formula, symmetry, case, functional, remark, defect formation enthalpy ΔH_f [eV]
Pd2Zn, Pnma, "neutral Zn-on-Pd antisite (site 1 of 2), 24-atom cell, Pd-rich", PET-OMat-S (machine-learned potential), -, 1.37
Al2Cu, P-3m1, "neutral Al vacancy defect, +2% biaxial strain in the (0001) plane (cubic {111}), 27-atom supercell, Al-rich conditions", SCAN, doubtful: it includes the strain energy of another functional's geometry, 1.54
Ti4IrNi3Si4, Pm, "neutral Ni vacancy (site 1 of 3), 24-atom cell, from the pure elements", MACE-MPA-0 (machine-learned potential), -, 2.21
Sr3CuFe2O6, P4/mmm, "neutral O vacancy (next to 2 Fe), 48-atom cell, from the pure elements", GGA-PBEsol, -, 4.47
ZrTiN2, P3m1, "neutral interstitial N, 36 atoms per supercell, pure elements as reference", PET-OMat-S (machine-learned potential), -, 2.84
Rh2Ni3Al10, P4/mmm, "neutral Al vacancy defect (next to 6 Al and 4 Ni), 30 atoms per supercell, pure elements as reference", SevenNet-l3i5 (machine-learned potential), -, 1.30
Cr2Tl, I4/mmm, "neutral Tl vacancy defect, 27-site supercell, μ_Tl at the Tl-rich limit", GGA-PBE, doubtful: it includes the strain energy of another functional's geometry, -0.05
TiGeO4, Cmmm, "neutral O vacancy defect (next to 1 Ge and 2 Ti), 24 atoms per supercell, pure elements as reference", SevenNet-0+D3(BJ) (machine-learned potential), -, 4.75